{"formula": "TaSi2", "sg": "P6_222", "case": "point defect v_Ta", "xc": "RPBE + defect scattering theory", "remark": "not checked against measurements", "residual resistivity in the dilute limit (averaged over directions) [μΩ cm per at.%]": 67.2}
{"formula": "unsupported (011) nanosheet comprising 8 cationic layers of m-HfO2 (P21/c)", "case": "+3% in-plane biaxial strain, unpassivated", "xc": "r2SCAN+rVV10", "remark": "not checked against measurements; the k-mesh can miss a band edge", "electron affinity (from the bulk band edge, mean of both faces) [eV]": 1.75}
{"formula": "clean W(110) surface", "case": "reaction [C4H10O3P]H* + HfCp2Me2 → [C4H10O3P]Hf(C5H5)2Me* + CH4 (HfCp2Me2 = bis(cyclopentadienyl)dimethylhafnium) at a full inhibitor layer of butylphosphonic acid (bound by BuPO3H2 → PC4H10O3* + ½ H2; 5.4 per nm²), 1.48 nm² periodic slab, gas held at 10 Pa", "xc": "transition-state theory on optB88-vdW//r2SCAN+rVV10", "remark": "not checked against measurements; from a constrained structure, not a true saddle; the final products' energy is unknown; with estimated vibrations", "log10 of the net rate per site in s⁻¹, ignoring competing reactions (150 °C)": -53.0, "log10 of the net rate per site in s⁻¹, ignoring competing reactions (250 °C)": -43.6, "log10 of the net rate per site in s⁻¹, ignoring competing reactions (350 °C)": -37.2}
{"formula": "gaseous GeF3(NH2)⁺", "case": "doublet, cation of: aminotrifluorogermane", "xc": "ωB97X-D3(BJ)", "Ge-F distance (center to ligand) [Å]": 1.676, "Ge-N distance [Å]": 1.958, "smallest F-Ge-F angle [degrees]": 115, "largest F-Ge-F angle [degrees]": 116, "F-Ge-N angle [degrees]": 102}
{"formula": "Pca2₁ HfO2 with 12.5% La on cation sites, compensated by vacancies on 3.12% of O sites", "case": "single-domain (111) epitaxial film at 0% in-plane biaxial strain, single Hf28La4O62 SQS, 1 ∥ long axis, 3 ∥ polarization defined relative to the fluorite phase", "xc": "r2SCAN meta-GGA", "remark": "not checked against measurements", "piezoelectric constant e33 [C/m²]": -0.32, "piezoelectric constant e31 [C/m²]": -1.16, "piezoelectric constant e32 [C/m²]": -1.08, "piezoelectric constant e15 [C/m²]": -0.23, "piezoelectric constant e24 [C/m²]": 0.57}
{"formula": "an isolated pair of neutral Be and P atoms", "case": "lowest electronic state found, classical scattering by the repulsive part of the potential, by centre-of-mass energy", "xc": "scalar-relativistic r2SCAN", "remark": "not checked against measurements", "momentum-transfer cross section (at 100 eV) [Å²]": 1.62, "momentum-transfer cross section (at 300 eV) [Å²]": 0.773, "momentum-transfer cross section (at 1000 eV) [Å²]": 0.300, "momentum-transfer cross section (at 3000 eV) [Å²]": 0.0970}
{"formula": "one added water molecule (whole or as two hydroxyls) in amorphous In-Zn oxide (In:Zn = 1:3)", "case": "at a site beside a void where it rests at charge 0 as two hydroxyls, with O bonded to Zn at 2.00 Å, Zn at 2.20 Å, In at 2.30 Å, and O bonded to Zn at 2.04 Å, Zn at 2.15 Å, Zn at 2.19 Å", "xc": "HSE06 hybrid DFT", "remark": "a learned potential made the glass; not checked against measurements, and a related check on crystals missed; one site in one model; includes a lasting rearrangement of the glass", "energy as two hydroxyls less that as the whole molecule [eV]": -0.09}
{"formula": "gas-phase dissociative electron attachment e⁻ + SeH(iPr) → SeH + iPr⁻", "xc": "r2SCAN-D4//ωB97X-D3(BJ)", "remark": "not checked against measurements", "thermochemical threshold energy at 0 K [eV]": 2.78}
{"formula": "Pca2₁ HfO2 with 3.12% Mg on cation sites, compensated by vacancies on 1.56% of O sites", "case": "uniform switching through the tetragonal structure, (111) film, ε_biax = +1%, one quasirandom Hf31MgO63 cell", "xc": "GGA-PBEsol", "remark": "the same calculation in r2SCAN+rVV10 missed its lab check; the tetragonal structure is distorted; real films switch at far lower fields", "intrinsic coercive field from the path's steepest slope (forward) [MV/cm]": 16.1, "intrinsic coercive field from the path's steepest slope (backward) [MV/cm]": 13.5}
{"formula": "NH2/NH-terminated β-Si3N4(0001) (6.0 NH2 nm⁻², 6.0 NH nm⁻²)", "case": "band of the bend of CH bonded to two C and Hf (mixed with the C-C stretch of CH bonded to two C and Hf; the highest in wavenumber of 5 such; 2 modes per cell) at the reacting site after the step N-H* + HfCp(NMe2)3 → N-Hf(C5H5)(NMe2)2* + HNMe2, 1.5 nm² supercell", "xc": "r2SCAN+rVV10", "remark": "not checked against measurements; the product may have lower forms", "infrared intensity (per cell, field normal to the surface) [km/mol]": 0.6}
{"formula": "clean monoclinic ZrO2(-111) surface", "case": "Cl atom (bonded to Zr of the surface) of reacted Si2Cl6 (split into Cl4Si2 (on O and Zr) and 2 × Cl (on Zr)), surface coverage 0.75 nm⁻²", "xc": "PBEsol ΔSCF on r2SCAN+rVV10 geometries", "remark": "not checked against measurements; other products may be lower", "core-level Cl 2p3/2 binding-energy shift (relative to Cl bonded to Si in gaseous Si2Cl6) [eV]": -3.35}
{"formula": "[Ga(C3H4N2)(H2O)5]3+ in water", "case": "octahedral, singlet, ligand bound by 1 ring N, protonated at ring N; ligand, in any protonation state: imidazole", "xc": "ωB97M-V/SMD//B3LYP-D4 with 12 explicit outer waters", "total intrinsic atomic orbital charge on the outer waters [e]": 0.92}
{"formula": "4H-SiC", "case": "(Ga_Si + v_C) complex, hexagonal Si site plus cubic (k) C site, M(q = +1) = 0 μ_B, M(q = 0) = 1 μ_B", "xc": "DD-r2SCAN", "remark": "such values missed their lab check", "relaxation energy (charge +1, from the geometry of charge 0) [eV]": 0.52, "Huang Rhys factor (charge +1, from the geometry of charge 0)": 11, "effective phonon energy (charge +1, along the +1/0 configuration coordinate) [meV]": 43, "relaxation energy (charge 0, from the geometry of charge +1) [eV]": 0.48, "Huang Rhys factor (charge 0, from the geometry of charge +1)": 10, "effective phonon energy (charge 0, along the +1/0 configuration coordinate) [meV]": 41}
{"formula": "Ni3Si", "sg": "Pm-3m", "case": "(001) antiphase boundary, fault vector 1/2[110]", "xc": "r2SCAN meta-GGA", "remark": "rough", "expansion normal to the fault [Å]": 0.01}
{"formula": "Zr5Al3C", "sg": "P63/mcm", "case": "r2SCAN structure", "xc": "r2SCAN + spin-orbit coupling", "ballistic conductance per area (across the (0001) plane) [×10¹⁵ S/m²]": 0.746, "ballistic conductance per area (across the (10-10) plane) [×10¹⁵ S/m²]": 0.241, "ballistic conductance per area (across the (11-20) plane) [×10¹⁵ S/m²]": 0.242, "ballistic conductance per area (across the (10-11) plane) [×10¹⁵ S/m²]": 0.606}
{"formula": "oxygen vacancy in a TiN(001)/m-ZrO2(010)/TiN(001) electrode stack", "case": "2.0 Å from the outermost atomic plane of the electrode at interface 1, coordinated by 1 Ti and 2 Zr, 9.2×10¹³ cm⁻²", "xc": "LAK", "remark": "one site in one model", "number of Bader electrons that the electrode gains from the defect": 0.40}
{"formula": "dissociative attachment of a free electron to AsBr3 (gas phase, products AsBr2⁻ and Br)", "xc": "B2GP-PLYP-D3(BJ)//ωB97X-D3(BJ)", "remark": "not checked against measurements; a ground state's spin is unsure", "thermochemical threshold energy at 0 K [eV]": 0.69}
{"formula": "gas-phase reaction Ru(CO)4(NCMe) → Ru(CO)4 + MeCN", "case": "NCMe: acetonitrile", "xc": "ωB97M(2)//PBE0-D3(BJ)", "remark": "this method missed its lab check", "bond dissociation enthalpy at 298 K [kJ/mol]": 89.4}
{"formula": "a free-standing (010) film of 5 cation layers cut from non-polar orthorhombic (Pbcn) Hf0.5Zr0.5O2", "case": "indexed on a 4.9 × 5.7 × 5.2 Å cell, Hf and Zr in alternate planes, bare", "xc": "r2SCAN+rVV10", "remark": "not checked against measurements", "mean bond length in cation layer 1 (counted from the face with the higher vacuum level) [Å]": 2.042, "mean bond length in cation layer 2 (counted from the face with the higher vacuum level) [Å]": 2.088, "mean bond length in cation layer 3 (counted from the face with the higher vacuum level) [Å]": 2.089, "mean bond length in cation layer 4 (counted from the face with the higher vacuum level) [Å]": 2.088, "mean bond length in cation layer 5 (counted from the face with the higher vacuum level) [Å]": 2.044}
{"formula": "GaP", "case": "point defect H_P", "xc": "r2SCAN with HSE06 band edges", "remark": "a charge may not be stable", "transition level above valence band (0/-1) [eV]": 1.51, "transition level below conduction band (0/-1) [eV]": 0.75, "transition level above valence band (-1/-2) [eV]": 1.73, "transition level below conduction band (-1/-2) [eV]": 0.53}
{"formula": "Si(110), with one H on each top Si atom", "case": "reaction Si-H* + SiCl4 → Si-Cl* + SiHCl3, 1.25 nm² cell", "xc": "HSE06-D3(BJ)//r2SCAN+rVV10", "remark": "not checked against measurements", "reaction energy (from the separated reactants to the adsorbed products) [eV]": -0.52, "reaction energy (from the separated reactants to the separated products) [eV]": -0.12, "desorption energy of the gaseous product [eV]": 0.40}
{"formula": "a-SiO2 with a surface OH coverage of 4.1 per nm²", "case": "reaction [C4H12NSi]* + Ru(C6H6)(chd) → [C4H12NSi]Ru(C6H6)* + chd (Ru(C6H6)(chd) = (benzene)(1,3-cyclohexadiene)ruthenium) at a full inhibitor layer of bis(dimethylamino)dimethylsilane (bound by SiMe2(NMe2)2 + H* → SiC4H12N* + C2H7N; 2.1 per nm²), less one molecule per cell,, 1.45 nm² periodic slab, gas held at 10 Pa", "xc": "transition-state theory on optB88-vdW//r2SCAN+rVV10", "remark": "not checked against measurements; a spectator ligand has slipped on or left its metal; an unconfirmed saddle; one patch of a glass that a learned potential made; the reference layer relaxed to a lower form; the slab has a lower form; with estimated vibrations", "log10 of the rate constant of the reaction from the adsorbed state in s⁻¹ (250 °C)": -12.5}
{"formula": "gaseous MoO", "case": "name: molybdenum monoxide", "xc": "ωB97M-V//ωB97X-D3(BJ)", "remark": "a ground state's spin is unsure", "Mo 5s share of the extra electron's orbital in the relaxed anion [%]": 85, "Mo 4d share of the extra electron's orbital in the relaxed anion [%]": 7, "share of the extra electron's orbital in the relaxed anion that lies outside the free atoms' occupied shells [%]": 7, "root-mean-square radius of the extra electron's orbital in the relaxed anion [Å]": 2.4}
{"formula": "the aqueous cleavage of the Ga-N bond of Ga(OH)2(H2O)-NH2 (a cluster model of GaN) by water", "case": "3 further explicit waters, in pure water, hydrolysis", "xc": "PBE0-D3(BJ)/SMD//B3LYP-D4", "remark": "this method missed its lab check; the change with temperature is unreliable; the metal has fewer neighbors than in many solids, so may react far more easily than its film; the metal may hold too few waters; ωB97M-V's barriers on metals are below measured ones", "log10 of the Eyring rate per bond in s⁻¹ (80 °C, in pure water)": 4.7, "log10 of the Eyring rate per bond in s⁻¹ (160 °C, in pure water)": 4.7}
{"formula": "amorphous InGaZnO4 (cooled at 3 K/ps)", "case": "O atom (of a hydroxyl; neighbours In at 2.19 Å (which has 6 O), In at 2.20 Å (5 O), In at 2.29 Å (5 O); H at 0.997 Å; 1.0 Å from the defect) at interstitial H (charge +1; as a hydroxyl; nearest metals In at 2.5 Å, In at 2.7 Å, In at 2.7 Å, Zn at 2.7 Å and Ga at 2.7 Å)", "xc": "HSE06 ΔSCF on r2SCAN geometries", "remark": "a learned potential made the glass; without the cell's charged background, about 0.2 eV higher per unit of positive charge", "core-level O 1s binding-energy shift (relative to its element's mean in the defect-free film) [eV]": 1.64}
{"formula": "neutral Pd atom interacting with a neutral Hg atom in vacuum", "case": "lowest electronic state obtained, classical binary collision, repulsive part of the potential only, energy in the centre-of-mass frame", "xc": "scalar-relativistic r2SCAN", "remark": "not checked against measurements", "momentum-transfer cross section (at 100 eV) [Å²]": 5.63, "momentum-transfer cross section (at 300 eV) [Å²]": 3.67, "momentum-transfer cross section (at 1000 eV) [Å²]": 2.11, "momentum-transfer cross section (at 3000 eV) [Å²]": 1.19}
{"formula": "Mo((CH3)3CN)(N(CH3)2)2 adsorbed on Si-terminated tetragonal MoSi2(112)", "xc": "r2SCAN+rVV10//rev-vdW-DF2", "remark": "the same calculation in rev-vdW-DF2 missed its lab check", "formation energy (against Mo(s), CH4(g), NH3(g) and H2(g)) [eV]": 4.54}
{"formula": "zinc-blende AlP", "sg": "F-43m", "case": "point defect As_i, using elemental reference phases for the atomic chemical potentials", "xc": "HSE06 hybrid DFT", "remark": "a lower state may be missing; not checked against measurements", "formation energy with Fermi level in mid gap [eV]": 3.86, "most stable charge with Fermi level in mid gap [e]": 1, "formation energy with Fermi level at valence band top (charge +1) [eV]": 2.72, "formation energy with Fermi level at valence band top (charge 0) [eV]": 4.05, "formation energy with Fermi level at valence band top (charge -1) [eV]": 5.47}
{"formula": "AlN", "case": "point defect Pd_Al, neutral charge state, spin moment 3 μB, defect density 1×10²⁰ cm⁻³, orientationally averaged", "xc": "PBEsol (partly with r2SCAN force constants) + T-matrix and Boltzmann transport", "remark": "the same calculation in r2SCAN missed its lab check; leaves out scattering by the defect's spin or reorientation", "lattice thermal conductivity at 300 K (free paths limited by boundaries to 20 nm) [W/(m K)]": 28.1, "lattice thermal conductivity at 300 K (free paths limited by boundaries to 100 nm) [W/(m K)]": 57.6, "lattice thermal conductivity at 300 K (free paths limited by boundaries to 1000 nm) [W/(m K)]": 87.3}
{"formula": "surface reaction AlHCl* → AlCl* + H* on the Al-terminated γ-TiAl(110) surface", "xc": "r2SCAN+rVV10//rev-vdW-DF2", "remark": "this method puts whole depositions too far uphill; the slab's lower magnetic state isn't used", "reaction energy (each species adsorbed separately) [eV]": -0.55}
{"formula": "orthorhombic WB", "xc": "r2SCAN + spin-orbit coupling", "remark": "not checked against measurements", "ballistic conductance per area (across the (111) plane) [×10¹⁵ S/m²]": 1.03, "ballistic conductance per area (mean over all planes) [×10¹⁵ S/m²]": 1.02}
{"formula": "asymmetric Σ3 (22-1)/(001) tilt boundary about [1-10] in rock-salt-structured HfN", "xc": "r2SCAN meta-GGA", "remark": "not checked against measurements", "work of cleaving the perfect crystal on the boundary's planes [J/m²]": 4.11}